DFT results

Formula  System  Method  Remark  Result
foordite SnNb$_2$O$_6$  terbium incorporated on the tin sublattice, optimal growth conditions for forming the defect  r2SCAN with HSE06 band edges  further charges may be stable  E$_f$(q = +1, E$_F$ = E$_{VBM}$) -0.65 eV
t-Se  interstitial copper, optimal growth conditions for forming the defect  r2SCAN+rVV10 with HSE06 band edges  -  E$_f$(q = +1, E$_F$ = E$_{VBM}$) 0.57 eV; E$_f$(q = 0, E$_F$ = E$_{VBM}$) 1.38 eV; E$_f$(q = -1, E$_F$ = E$_{VBM}$) 2.43 eV; E$_f$(q = -2, E$_F$ = E$_{VBM}$) 4.06 eV; E$_f$(q = -3, E$_F$ = E$_{VBM}$) 5.43 eV